Computed values

formula  system  functional  remark  result
amorphous indium gallium zinc oxide with an atomic ratio of In:Ga:Zn = 1:2:1  O atom (bonded to 2 Ga and 1 Zn; to 1 In, 2 Ga and 1 Zn without the defect; 3.70 Å from the defect) at an O vacancy holding one H (charge -1; as H on metal; the missing O was bonded to 1 In, 1 Ga and 1 Zn; nearest metals In at 2.0 Å, Zn at 2.1 Å, Ga at 2.6 Å, Ga at 3.2 Å and Zn at 3.5 Å)  r2SCAN meta-GGA  such values missed their lab check; a learned potential made the glass; metals trap two of the electrons, and in HSE06 such forms are almost never as stable as charge +1; includes a lasting rearrangement of the glass  ¹⁷O quadrupole coupling constant (C_Q) 4.46 MHz; quadrupolar asymmetry parameter ηQ 0.67
a-InGaZnO4 (cooling rate 270 K/ps)  O atom (bonded to 2 In, 1 Ga and 1 Zn at 1.92 to 2.28 Å), defect-free, quenched sample 8  LAK on r2SCAN geometries  such values missed their lab check; a learned potential made the glass  ¹⁷O quadrupole coupling constant (C_Q) 2.97 MHz
amorphous indium gallium zinc oxide with an atomic ratio of In:Ga:Zn = 1:3:2  O atom (bonded to 2 Ga and 1 Zn; 2.87 Å from the defect) at an O vacancy (charge 0; the missing O was bonded to 1 Ga and 3 Zn; nearest metals Zn at 1.4 Å, Ga at 1.6 Å, Zn at 2.0 Å, Zn at 2.0 Å and Ga at 3.1 Å)  HSE06 on r2SCAN geometries  such values missed their lab check; a learned potential made the glass  ¹⁷O quadrupole coupling constant (C_Q) 3.63 MHz
amorphous In-Ga oxide (In:Ga = 2:1)  O atom (bonded to 2 In and 1 Ga at 1.83 to 2.18 Å), defect-free, quenched sample 1  r2SCAN meta-GGA  such values missed their lab check; a learned potential made the glass  ¹⁷O quadrupole coupling constant (C_Q) 5.80 MHz; quadrupolar asymmetry parameter ηQ 0.15
amorphous indium gallium zinc oxide with an atomic ratio of In:Ga:Zn = 2:2:1  O atom (bonded to 2 In, 1 Ga and 1 Zn; 3.46 Å from the defect) at interstitial H (charge -1; as a hydroxyl; nearest metals Zn at 2.3 Å, Ga at 2.4 Å, Ga at 2.4 Å, In at 2.8 Å and In at 2.9 Å)  r2SCAN meta-GGA  such values missed their lab check; a learned potential made the glass; it may ionize in a larger cell; metals trap two of the electrons, and in HSE06 such forms are almost never as stable as charge +1  ¹⁷O quadrupole coupling constant (C_Q) -2.81 MHz; quadrupolar asymmetry parameter ηQ 0.06
amorphous In-Ga-Zn oxide (In:Ga:Zn = 4:2:3)  O atom (bonded to 2 In and 1 Zn at 2.02 to 2.14 Å), defect-free, quenched sample 2  r2SCAN meta-GGA  such values missed their lab check; a learned potential made the glass  ¹⁷O quadrupole coupling constant (C_Q) 3.09 MHz; quadrupolar asymmetry parameter ηQ 0.24
amorphous indium gallium zinc oxide with an atomic ratio of In:Ga:Zn = 2:1:2  O atom (bonded to 2 In and 1 Ga; 3.20 Å from the defect) at interstitial H (charge -1; as a hydroxyl; nearest metals Zn at 2.6 Å, In at 2.7 Å, In at 2.7 Å, In at 2.8 Å and Zn at 3.0 Å)  r2SCAN meta-GGA  such values missed their lab check; a learned potential made the glass; metals trap two of the electrons, and in HSE06 such forms are almost never as stable as charge +1; includes a lasting rearrangement of the glass  ¹⁷O quadrupole coupling constant (C_Q) 5.35 MHz; quadrupolar asymmetry parameter ηQ 0.53
amorphous indium gallium zinc oxide with an atomic ratio of In:Ga:Zn = 4:1:1  O atom (bonded to 3 In and 1 Ga; 3.01 Å from the defect) at interstitial H (charge +1; as a hydroxyl; nearest metals In at 2.7 Å, In at 2.7 Å, In at 2.8 Å, In at 3.0 Å and In at 3.1 Å)  LAK on r2SCAN geometries  such values missed their lab check; a learned potential made the glass; the structure isn't a minimum in HSE06; includes a lasting rearrangement of the glass  ¹⁷O quadrupole coupling constant (C_Q) 3.00 MHz
amorphous indium gallium zinc oxide with an atomic ratio of In:Ga:Zn = 3:2:1  O atom (bonded to 3 Ga at 1.80 to 1.96 Å), defect-free, quenched sample 2  HSE06 on r2SCAN geometries  such values missed their lab check; a learned potential made the glass  ¹⁷O quadrupole coupling constant (C_Q) 4.65 MHz
amorphous indium gallium zinc oxide with an atomic ratio of In:Ga:Zn = 1:1:2  O atom (bonded to 2 Ga and 1 Zn at 1.84 to 1.97 Å) (the higher in coupling of 2 such), defect-free, quenched sample 5  r2SCAN meta-GGA  such values missed their lab check; a learned potential made the glass  ¹⁷O quadrupole coupling constant (C_Q) 4.22 MHz; quadrupolar asymmetry parameter ηQ 0.36
amorphous oxide of In and Zn in the atomic ratio 2:1  O atom (bonded to 2 In and 1 Zn; 2.94 Å from the defect) at interstitial H (charge +1; as a hydroxyl; nearest metals In at 2.4 Å, In at 2.7 Å, In at 2.8 Å, In at 2.9 Å and In at 3.3 Å)  LAK on r2SCAN geometries  such values missed their lab check; a learned potential made the glass  ¹⁷O quadrupole coupling constant (C_Q) 4.29 MHz
amorphous In-Ga oxide (In:Ga = 1:1)  O atom (bonded to 2 In and 2 Ga; to 1 In and 2 Ga without the defect; 2.96 Å from the defect) at an O vacancy (charge 0; the missing O was bonded to 3 In; nearest metals In at 1.7 Å, In at 1.9 Å, In at 2.6 Å, Ga at 3.4 Å and Ga at 3.5 Å)  r2SCAN meta-GGA  such values missed their lab check; a learned potential made the glass  ¹⁷O quadrupole coupling constant (C_Q) -2.84 MHz; quadrupolar asymmetry parameter ηQ 0.68
amorphous Ga2O3 (a-Ga2O3)  O atom (bonded to 3 Ga; 2.58 Å from the defect) at an O vacancy holding two H (charge 0; as two H on metals; the missing O was bonded to 3 Ga; nearest metals Ga at 1.6 Å, Ga at 1.8 Å, Ga at 2.7 Å, Ga at 2.8 Å and Ga at 3.4 Å)  r2SCAN meta-GGA  such values missed their lab check; a learned potential made the glass  ¹⁷O quadrupole coupling constant (C_Q) 6.75 MHz; quadrupolar asymmetry parameter ηQ 0.29
amorphous oxide of In and Ga in the atomic ratio 3:1  O atom (bonded to 2 In and 1 Ga; 3.68 Å from the defect) at interstitial H (charge -1; as a hydroxyl; nearest metals In at 2.6 Å, In at 2.6 Å, In at 2.6 Å, In at 2.8 Å and In at 3.1 Å)  HSE06 on r2SCAN geometries  such values missed their lab check; a learned potential made the glass; it may ionize in a larger cell; metals trap two of the electrons, and in HSE06 such forms are almost never as stable as charge +1; includes a lasting rearrangement of the glass  ¹⁷O quadrupole coupling constant (C_Q) 5.04 MHz
amorphous In2O3  O atom (bonded to 3 In; 3.18 Å from the defect) at an O vacancy holding one H (charge -1; as H on metal; the missing O was bonded to 3 In; nearest metals In at 1.4 Å, In at 1.9 Å, In at 2.3 Å, In at 3.1 Å and In at 3.8 Å)  HSE06 on r2SCAN geometries  such values missed their lab check; a learned potential made the glass; metals trap two of the electrons, and in HSE06 such forms are almost never as stable as charge +1  ¹⁷O quadrupole coupling constant (C_Q) 4.75 MHz
amorphous oxide of In and Zn in the atomic ratio 5:1  O atom (bonded to 4 In; 2.92 Å from the defect) at interstitial H (charge -1; as H on metal; nearest metals In at 2.0 Å, In at 2.0 Å, In at 2.7 Å, In at 3.1 Å and In at 3.2 Å)  HSE06 on r2SCAN geometries  such values missed their lab check; a learned potential made the glass; usually not the lowest form at this charge; includes a lasting rearrangement of the glass  ¹⁷O quadrupole coupling constant (C_Q) 3.00 MHz